Relaxed structures from a DFT study of SiH3(NiPr2) adsorbed on bare bixbyite In2O3(111)

They can include metastable forms and reference structures, such as a clean host or a free molecule. Learned potentials proposed many of the starting structures, and made any amorphous part.

A slab (C6H17In48NO72Si), relaxed in r2SCAN+rVV10 with the first 40 atoms held:
145
Lattice="14.3236 0 0 -7.1618 12.4046 0 0 0 29" pbc="T T F"
O -0.072 6.263 5
O 1.769 9.211 5
O -1.705 9.331 5
O 3.417 6.011 5.369
O -3.668 6.436 5.37
O 0.243 12.359 5.369
O 10.505 0.03 5.508
O 8.788 2.981 5.468
O 1.933 3.287 5.507
O 5.347 3.3 5.468
O 7.343 6.12 5.468
O 9.039 9.083 5.508
In -0.003 8.268 5.784
In 6.966 1.944 5.857
In 9.152 5.06 5.857
In 5.36 5.396 5.857
In -1.804 5.543 5.966
In 3.259 8.071 5.965
In -1.462 11.191 5.966
In 10.611 2.016 6.104
In 3.6 2.203 6.105
In 1.517 5.307 6.093
In 7.268 8.181 6.105
In -3.327 8.433 6.094
In 1.802 11.065 6.093
In 0.326 2.225 6.333
In -5.4 11.005 6.333
In 5.066 11.575 6.333
O 1.904 0.682 6.372
O 12.775 1.308 6.37
O 6.798 10.41 6.373
O 5.116 0.781 6.595
O 11.085 4.04 6.595
O 5.277 7.579 6.595
O -0.346 4.232 6.854
O 3.665 9.989 6.854
O -3.326 10.585 6.854
O 1.596 7.308 7.069
O -1.633 7.364 7.07
O 0.03 10.133 7.069
O 7.224 2.185 7.983
O 5.465 5.044 7.961
O 8.804 5.13 7.969
O 10.499 1.82 8.248
O 3.489 2.385 8.235
O 7.487 8.198 8.232
O 1.931 4.872 8.358
O -3.917 8.288 8.353
O 1.969 11.658 8.388
O 0.316 1.995 8.459
O -5.604 11.136 8.461
O 5.273 11.676 8.459
In 2.049 0.825 8.806
In 5.372 1.27 8.783
In 12.584 1.36 8.809
In 10.52 3.978 8.772
In 5.605 7.123 8.752
In 6.844 10.217 8.822
In -0.001 4.14 8.963
In 7.167 4.123 9.005
In -3.594 10.328 8.961
In 3.57 10.338 8.969
In 1.735 6.915 9.113
In -2.051 7.44 9.111
In 0.297 10.473 9.121
In 3.794 4.285 9.165
In 8.97 6.973 9.187
In 8.71 1.148 9.267
O -0.309 6.285 9.482
O 1.865 9.001 9.485
O -1.572 9.532 9.468
O -1.927 3.399 9.565
O 5.173 9.027 9.575
O -3.255 12.37 9.552
O 10.851 5.882 9.707
O 3.799 6.459 9.701
O 6.849 0.066 9.816
O 5.515 3.108 10.01
O 7.096 6.067 9.992
O 8.866 3.222 10.076
O 1.621 0.894 10.85
O 12.774 0.929 10.838
O 7.125 10.528 10.869
O 0.35 4.042 11.08
O -3.861 10.084 11.067
O 3.484 10.692 11.083
O 3.202 4.244 11.323
O 9.198 7.511 11.319
O 9.032 0.733 11.432
In -0.326 6.051 11.615
O 1.553 6.956 11.581
O -1.915 7.589 11.569
In 2.102 9.09 11.618
In -1.801 9.663 11.594
O 0.344 10.195 11.618
In -1.472 2.965 11.819
In 10.735 6.102 11.836
In 3.705 6.267 11.829
In 5.361 9.603 11.842
In -3.853 12.242 11.814
In 11.098 0.194 11.941
In 1.776 2.715 11.963
In 8.615 9.479 11.974
In -0.009 12.339 12.003
In 5.04 3.247 12.065
In 7.356 6.332 12.089
In -7.155 12.394 12.148
In 9.09 2.926 12.206
O -1.926 4.991 12.426
O 3.823 8.244 12.445
O -1.911 11.597 12.356
O 11.035 2.237 12.535
O 9.004 5.042 12.491
O 5.513 5.296 12.474
O 3.605 1.832 12.574
O 6.839 2.205 12.615
O 6.912 8.312 12.589
O 0.075 1.991 12.943
O -5.455 11.337 12.937
O 5.401 11.452 12.943
H 1.822 10.628 13.669
H 9.595 0.691 13.901
H 8.671 2.475 13.983
Si 7.037 1.96 14.303
H 3.468 10.958 14.295
H 5.59 1.602 14.518
H -0.94 10.365 14.507
C 2.397 11.043 14.506
N 7.698 0.312 14.625
C 9.174 0.102 14.718
H -2.1 11.663 14.804
H 7.131 3.084 15.283
C -1.299 11.078 15.253
H 2.193 10.419 15.378
C -0.161 11.959 15.737
H 10.899 0.552 15.914
C 9.814 0.652 15.987
H 9.58 1.711 16.109
H -1.702 10.518 16.1
H 0.6 11.293 16.144
H 5.668 1.033 16.63
H 9.487 0.111 16.877
C 6.544 0.442 16.897
H 7.333 1.117 17.225
H -0.89 12.212 17.743

A slab (C6H17In48NO72Si), relaxed in r2SCAN+rVV10 with the first 40 atoms held:
145
Lattice="14.3236 0 0 -7.1618 12.4046 0 0 0 29" pbc="T T F"
O -0.072 6.263 5
O 1.769 9.211 5
O -1.705 9.331 5
O 3.417 6.011 5.369
O -3.668 6.436 5.37
O 0.243 12.359 5.369
O 10.505 0.03 5.508
O 8.788 2.981 5.468
O 1.933 3.287 5.507
O 5.347 3.3 5.468
O 7.343 6.12 5.468
O 9.039 9.083 5.508
In -0.003 8.268 5.784
In 6.966 1.944 5.857
In 9.152 5.06 5.857
In 5.36 5.396 5.857
In -1.804 5.543 5.966
In 3.259 8.071 5.965
In -1.462 11.191 5.966
In 10.611 2.016 6.104
In 3.6 2.203 6.105
In 1.517 5.307 6.093
In 7.268 8.181 6.105
In -3.327 8.433 6.094
In 1.802 11.065 6.093
In 0.326 2.225 6.333
In -5.4 11.005 6.333
In 5.066 11.575 6.333
O 1.904 0.682 6.372
O 12.775 1.308 6.37
O 6.798 10.41 6.373
O 5.116 0.781 6.595
O 11.085 4.04 6.595
O 5.277 7.579 6.595
O -0.346 4.232 6.854
O 3.665 9.989 6.854
O -3.326 10.585 6.854
O 1.596 7.308 7.069
O -1.633 7.364 7.07
O 0.03 10.133 7.069
O 7.21 2.207 7.96
O 5.447 5.058 7.978
O 8.801 5.153 7.962
O 10.519 1.816 8.232
O 3.478 2.394 8.242
O 7.48 8.186 8.24
O 1.968 11.651 8.349
O 1.944 4.871 8.38
O -3.918 8.291 8.37
O 0.312 1.994 8.464
O -5.595 11.134 8.461
O 5.283 11.687 8.461
In 2.047 0.823 8.818
In 5.346 1.291 8.754
In 12.586 1.366 8.824
In 10.527 3.987 8.753
In 5.583 7.113 8.792
In 6.849 10.214 8.806
In 0.003 4.14 8.969
In 7.156 4.137 8.99
In -3.584 10.332 8.968
In 3.573 10.352 8.955
In 1.762 6.906 9.128
In -2.049 7.438 9.115
In 0.301 10.455 9.108
In 8.714 1.145 9.181
In 3.795 4.287 9.242
In 8.967 6.973 9.195
O -0.306 6.283 9.479
O 1.874 8.999 9.459
O -1.572 9.527 9.481
O -1.933 3.407 9.577
O 5.172 9.039 9.552
O -3.255 12.371 9.573
O 6.828 0.06 9.703
O 10.849 5.881 9.714
O 3.805 6.434 9.821
O 5.521 3.1 10.017
O 8.867 3.217 9.984
O 7.102 6.064 10.028
O 1.602 0.879 10.859
O 12.728 0.968 10.873
O 7.124 10.553 10.851
O 0.349 4.035 11.086
O -3.849 10.077 11.086
O 3.489 10.713 11.058
O 9.059 0.682 11.325
O 3.265 4.185 11.388
O 9.22 7.488 11.366
In -0.337 6.037 11.611
O 1.511 6.99 11.581
O -1.913 7.578 11.582
In 2.094 9.123 11.584
In -1.772 9.656 11.613
O 0.357 10.263 11.568
In 7.071 0.051 11.83
In -1.522 2.959 11.849
In 10.735 6.052 11.843
In 5.346 9.625 11.794
In -3.857 12.201 11.84
In 11.064 0.202 11.97
In 1.784 2.699 11.952
In 3.578 6.227 12.019
In 8.606 9.488 11.967
In 8.968 2.854 12.079
In 5.15 3.067 12.113
In 7.427 6.357 12.12
In 7.15 12.401 12.156
O 3.808 8.279 12.373
O -1.883 11.574 12.43
O 7.004 2.089 12.471
O 9.003 4.95 12.477
O -1.926 4.971 12.453
O 5.608 5.227 12.539
O 6.901 8.337 12.541
O 3.608 1.753 12.584
O 10.908 2.254 12.586
O -5.48 11.33 12.949
O 5.381 11.456 12.935
O 0.064 2.003 12.953
H 1.232 5.874 13.688
H 2.953 3.998 13.765
H 5.293 3.593 14.153
H 5.193 8.018 14.23
H 0.656 4.31 14.338
Si 5.497 5.129 14.342
H 6.694 6.105 14.339
N 3.772 5.767 14.41
C 1.328 5.157 14.51
C 2.767 4.658 14.62
H 2.704 7.519 14.83
C 4.769 7.915 15.224
C 3.557 6.99 15.27
H 0.993 5.659 15.417
H 4.474 8.91 15.56
H 2.318 2.854 15.662
C 2.927 3.744 15.838
H 5.747 4.847 15.812
H 5.55 7.557 15.901
H 3.957 3.417 15.968
C 3.25 6.711 16.741
H 2.589 4.203 16.763
H 2.284 6.241 16.908
H 4.026 6.088 17.188
H 3.244 7.666 17.269

A slab (C6H17In48NO72Si), relaxed in r2SCAN+rVV10 with the first 40 atoms held:
145
Lattice="14.3236 0 0 -7.1618 12.4046 0 0 0 29" pbc="T T F"
O -0.072 6.263 5
O 1.769 9.211 5
O -1.705 9.331 5
O 3.417 6.011 5.369
O -3.668 6.436 5.37
O 0.243 12.359 5.369
O 10.505 0.03 5.508
O 8.788 2.981 5.468
O 1.933 3.287 5.507
O 5.347 3.3 5.468
O 7.343 6.12 5.468
O 9.039 9.083 5.508
In -0.003 8.268 5.784
In 6.966 1.944 5.857
In 9.152 5.06 5.857
In 5.36 5.396 5.857
In -1.804 5.543 5.966
In 3.259 8.071 5.965
In -1.462 11.191 5.966
In 10.611 2.016 6.104
In 3.6 2.203 6.105
In 1.517 5.307 6.093
In 7.268 8.181 6.105
In -3.327 8.433 6.094
In 1.802 11.065 6.093
In 0.326 2.225 6.333
In -5.4 11.005 6.333
In 5.066 11.575 6.333
O 1.904 0.682 6.372
O 12.775 1.308 6.37
O 6.798 10.41 6.373
O 5.116 0.781 6.595
O 11.085 4.04 6.595
O 5.277 7.579 6.595
O -0.346 4.232 6.854
O 3.665 9.989 6.854
O -3.326 10.585 6.854
O 1.596 7.308 7.069
O -1.633 7.364 7.07
O 0.03 10.133 7.069
O 5.455 5.041 7.948
O 7.213 2.199 7.954
O 8.805 5.153 7.956
O 10.526 1.819 8.236
O 3.468 2.379 8.235
O 7.487 8.21 8.229
O 1.933 4.867 8.369
O -3.91 8.285 8.37
O 1.978 11.651 8.363
O 0.308 1.995 8.472
O -5.595 11.135 8.472
O 5.285 11.683 8.465
In 5.602 7.13 8.743
In 2.044 0.821 8.832
In 5.345 1.287 8.753
In 12.584 1.363 8.819
In 10.522 3.989 8.761
In 6.851 10.22 8.835
In 0 4.145 8.974
In 7.153 4.133 8.967
In -3.576 10.326 8.981
In 3.582 10.344 8.97
In 1.756 6.92 9.115
In -2.051 7.425 9.135
In 0.303 10.453 9.119
In 8.714 1.143 9.182
In 3.793 4.278 9.184
In 8.958 6.978 9.176
O -0.301 6.271 9.485
O 1.892 9.013 9.464
O -1.572 9.529 9.486
O -1.936 3.409 9.599
O 5.183 9.035 9.582
O -3.254 12.371 9.584
O 6.831 0.072 9.704
O 3.825 6.446 9.696
O 10.82 5.868 9.752
O 5.508 3.114 9.988
O 8.856 3.206 9.971
O 7.081 6.07 9.975
O 1.627 0.907 10.883
O 12.729 0.948 10.867
O 7.124 10.55 10.888
O 0.308 4.047 11.115
O -3.835 10.075 11.11
O 3.501 10.703 11.091
O 3.218 4.226 11.343
O 9.133 7.524 11.312
O 9.041 0.697 11.361
O 1.626 6.983 11.462
O -1.909 7.534 11.507
O 0.36 10.263 11.542
In -0.238 6.074 11.63
In 2.105 9.121 11.608
In -1.761 9.624 11.632
In 7.048 0.081 11.83
In -1.507 2.934 11.82
In 3.715 6.267 11.823
In 10.605 6.122 11.867
In 5.352 9.623 11.865
In -3.831 12.234 11.851
In 11.059 0.211 11.98
In 1.8 2.73 11.986
In 8.612 9.494 11.995
In 8.935 2.873 12.07
In 5.155 3.206 12.086
In 7.298 6.345 12.076
In 0.002 0.001 12.168
O 8.882 4.96 12.426
O -1.875 11.575 12.426
O 6.959 2.139 12.475
O 10.909 2.296 12.542
O -1.98 5.01 12.5
O 5.501 5.288 12.486
O 3.82 8.254 12.45
O 3.658 1.828 12.587
O 6.9 8.331 12.612
O 0.064 2.01 12.949
O -5.457 11.35 12.962
O 5.384 11.483 12.958
H -0.233 5.9 13.677
H -3.378 6.111 13.922
H 0.985 7.796 13.879
Si -1.82 5.83 14.081
H 0.159 9.367 14.059
H -2.309 10.077 14.226
H -3.666 7.932 14.434
C 0.593 8.521 14.599
N -1.676 7.469 14.744
H -1.778 4.742 15.087
C -2.762 9.706 15.15
C -2.897 8.186 15.174
H 1.436 8.885 15.192
H -3.751 10.165 15.227
C -0.463 7.868 15.498
H 0.593 5.966 15.736
H -2.162 10.092 15.977
H -0.782 8.639 16.202
C 0.156 6.756 16.348
H -3.605 6.638 16.519
C -3.409 7.712 16.533
H -4.332 8.229 16.804
H -0.592 6.303 17
H 0.951 7.169 16.974
H -2.672 7.914 17.315

A slab (C6H17In48NO72Si), relaxed in r2SCAN+rVV10 with the first 40 atoms held:
145
Lattice="14.3236 0 0 -7.1618 12.4046 0 0 0 29" pbc="T T F"
O -0.072 6.263 5
O 1.769 9.211 5
O -1.705 9.331 5
O 3.417 6.011 5.369
O -3.668 6.436 5.37
O 0.243 12.359 5.369
O 10.505 0.03 5.508
O 8.788 2.981 5.468
O 1.933 3.287 5.507
O 5.347 3.3 5.468
O 7.343 6.12 5.468
O 9.039 9.083 5.508
In -0.003 8.268 5.784
In 6.966 1.944 5.857
In 9.152 5.06 5.857
In 5.36 5.396 5.857
In -1.804 5.543 5.966
In 3.259 8.071 5.965
In -1.462 11.191 5.966
In 10.611 2.016 6.104
In 3.6 2.203 6.105
In 1.517 5.307 6.093
In 7.268 8.181 6.105
In -3.327 8.433 6.094
In 1.802 11.065 6.093
In 0.326 2.225 6.333
In -5.4 11.005 6.333
In 5.066 11.575 6.333
O 1.904 0.682 6.372
O 12.775 1.308 6.37
O 6.798 10.41 6.373
O 5.116 0.781 6.595
O 11.085 4.04 6.595
O 5.277 7.579 6.595
O -0.346 4.232 6.854
O 3.665 9.989 6.854
O -3.326 10.585 6.854
O 1.596 7.308 7.069
O -1.633 7.364 7.07
O 0.03 10.133 7.069
O 7.217 2.2 7.958
O 5.453 5.051 7.958
O 8.803 5.152 7.956
O 10.517 1.814 8.234
O 3.472 2.385 8.235
O 7.489 8.2 8.233
O 1.93 4.867 8.372
O -3.918 8.293 8.367
O 1.975 11.643 8.368
O 0.308 1.987 8.469
O -5.597 11.14 8.466
O 5.28 11.679 8.468
In 2.045 0.825 8.829
In 5.349 1.288 8.757
In 12.58 1.358 8.834
In 10.527 3.984 8.752
In 5.602 7.123 8.752
In 6.851 10.217 8.82
In -0.002 4.133 8.974
In 7.159 4.133 8.972
In -3.585 10.335 8.971
In 3.573 10.331 8.975
In 1.739 6.913 9.119
In -2.051 7.442 9.119
In 0.308 10.455 9.125
In 8.714 1.143 9.193
In 3.791 4.28 9.191
In 8.97 6.975 9.188
O -0.31 6.277 9.476
O 1.881 8.99 9.497
O -1.576 9.536 9.467
O -1.936 3.4 9.583
O 5.184 9.028 9.573
O -3.255 12.376 9.579
O 6.828 0.074 9.72
O 10.844 5.877 9.708
O 3.803 6.452 9.713
O 5.511 3.118 9.99
O 8.865 3.222 9.988
O 7.098 6.068 9.99
O 1.629 0.905 10.881
O 12.722 0.96 10.886
O 7.135 10.539 10.87
O 0.34 4.034 11.097
O -3.841 10.085 11.092
O 3.496 10.683 11.088
O 9.047 0.699 11.343
O 3.235 4.228 11.356
O 9.2 7.484 11.351
O -1.917 7.578 11.54
O 0.348 10.271 11.524
In -0.332 6.04 11.607
O 1.54 6.965 11.59
In 2.079 9.112 11.648
In -1.768 9.665 11.601
In 10.719 6.061 11.834
In 3.707 6.253 11.839
In 5.362 9.609 11.829
In 7.062 0.084 11.857
In -1.524 2.959 11.86
In -3.837 12.241 11.85
In 11.057 0.189 11.987
In 1.8 2.727 11.985
In 8.622 9.48 11.979
In 8.962 2.87 12.086
In 5.168 3.208 12.09
In 7.354 6.324 12.088
In -7.16 12.403 12.161
O 3.828 8.242 12.424
O -1.888 11.589 12.438
O 6.977 2.153 12.489
O -1.936 4.983 12.451
O 8.974 4.968 12.486
O 5.529 5.291 12.495
O 3.662 1.835 12.588
O 10.902 2.252 12.598
O 6.916 8.315 12.587
O 5.402 11.453 12.947
O 0.069 2.005 12.955
O -5.457 11.34 12.95
H 2.824 11.226 13.733
H -0.653 8.222 13.874
H 1.944 7.093 14.063
H 0.5 11.805 14.118
H -1.209 9.898 14.182
C -0.972 8.931 14.642
Si 1.713 11.171 14.722
H 3.408 9.039 14.759
N 1.406 9.5 15.024
H 3.358 6.699 15.065
C 2.388 7.203 15.055
H -1.885 8.549 15.106
C 2.591 8.679 15.394
C 0.132 9.115 15.679
H 1.751 6.694 15.782
H 2.098 12.025 15.876
H 0.308 8.148 16.153
H -0.569 11.069 16.335
C -0.312 10.095 16.764
C 3.001 8.842 16.857
H 3.908 8.268 17.056
H 3.204 9.886 17.102
H -1.207 9.725 17.268
H 2.222 8.474 17.529
H 0.467 10.242 17.511

A slab (C6H17In48NO72Si), relaxed in r2SCAN+rVV10 with the first 40 atoms held:
145
Lattice="14.3236 0 0 -7.1618 12.4046 0 0 0 29" pbc="T T F"
O -0.072 6.263 5
O 1.769 9.211 5
O -1.705 9.331 5
O 3.417 6.011 5.369
O -3.668 6.436 5.37
O 0.243 12.359 5.369
O 10.505 0.03 5.508
O 8.788 2.981 5.468
O 1.933 3.287 5.507
O 5.347 3.3 5.468
O 7.343 6.12 5.468
O 9.039 9.083 5.508
In -0.003 8.268 5.784
In 6.966 1.944 5.857
In 9.152 5.06 5.857
In 5.36 5.396 5.857
In -1.804 5.543 5.966
In 3.259 8.071 5.965
In -1.462 11.191 5.966
In 10.611 2.016 6.104
In 3.6 2.203 6.105
In 1.517 5.307 6.093
In 7.268 8.181 6.105
In -3.327 8.433 6.094
In 1.802 11.065 6.093
In 0.326 2.225 6.333
In -5.4 11.005 6.333
In 5.066 11.575 6.333
O 1.904 0.682 6.372
O 12.775 1.308 6.37
O 6.798 10.41 6.373
O 5.116 0.781 6.595
O 11.085 4.04 6.595
O 5.277 7.579 6.595
O -0.346 4.232 6.854
O 3.665 9.989 6.854
O -3.326 10.585 6.854
O 1.596 7.308 7.069
O -1.633 7.364 7.07
O 0.03 10.133 7.069
O 7.234 2.201 7.964
O 5.448 5.044 7.97
O 8.803 5.15 7.965
O 10.511 1.821 8.236
O 3.476 2.377 8.248
O 7.485 8.199 8.245
O 1.929 4.868 8.386
O -3.914 8.301 8.406
O 1.974 11.641 8.391
O 0.311 1.981 8.495
O -5.589 11.135 8.487
O 5.283 11.676 8.48
In 5.381 1.304 8.729
In 5.592 7.116 8.749
In 2.054 0.823 8.776
In 12.564 1.375 8.77
In 10.53 3.993 8.751
In 6.847 10.211 8.777
In -0.003 4.146 8.976
In 7.16 4.133 8.981
In -3.583 10.323 8.975
In 3.569 10.337 8.975
In 1.744 6.917 9.112
In -2.043 7.434 9.119
In 0.29 10.458 9.118
In 8.718 1.149 9.194
In 3.793 4.28 9.197
In 8.968 6.954 9.175
O -0.301 6.291 9.524
O 1.869 9.003 9.522
O -1.599 9.54 9.549
O -3.223 12.373 9.543
O -1.932 3.398 9.594
O 5.194 9.037 9.601
O 6.824 0.064 9.743
O 10.861 5.878 9.728
O 3.798 6.462 9.74
O 5.519 3.104 10.008
O 8.874 3.228 10.011
O 7.086 6.068 10.005
O 12.652 0.955 10.838
O 1.685 0.818 10.902
O 7.154 10.551 10.878
O 0.337 4.012 11.114
O 3.53 10.682 11.134
O -3.911 10.219 11.213
O 9.056 0.705 11.349
O 9.197 7.461 11.327
O 3.247 4.2 11.364
O -1.932 7.581 11.646
O 0.365 10.27 11.648
In -0.32 6.046 11.657
O 1.557 6.952 11.653
In 2.082 9.089 11.656
In -1.748 9.651 11.684
In -3.643 12.348 11.685
In -1.548 2.977 11.837
In 5.346 9.565 11.798
In 14.257 0.044 11.909
In 7.091 0.079 11.872
In 10.732 6.051 11.859
In 3.69 6.242 11.868
In 8.605 9.397 11.893
In 11.025 0.199 11.985
In 1.801 2.724 11.978
In 8.966 2.88 12.109
In 5.192 3.218 12.106
In 7.347 6.288 12.097
O 6.986 2.14 12.525
O -1.922 4.967 12.482
O 8.986 4.974 12.53
O 5.519 5.295 12.541
O 3.828 8.242 12.483
O -1.861 11.589 12.497
O 3.659 1.828 12.621
O 10.916 2.232 12.647
O 6.924 8.321 12.621
O 0.061 1.928 12.913
O 5.449 11.473 12.986
O -5.76 11.212 13.253
H 6.081 11.409 14.366
H 4.388 10.022 14.648
H 6.82 9.242 14.682
Si -5.926 11.538 14.825
H 11.911 0.82 15.016
H 1.491 0.551 15.122
H -0.804 1.514 15.137
H 4.702 8.408 15.254
N 6.645 11.222 15.311
C 4.855 9.468 15.461
C 6.352 9.741 15.539
C 12.73 1.017 15.709
H -5.1 10.645 15.668
H 4.346 9.708 16.398
C 6.069 12.146 16.368
H 12.369 1.705 16.474
H 6.753 8.106 16.835
C 6.924 9.183 16.831
H 5.219 11.604 16.786
H 7.996 9.35 16.933
H 0.656 0.75 17.175
C 14.212 0.045 17.496
H 6.416 9.597 17.704
H 7.536 11.556 17.885
H 13.667 0.512 18.317
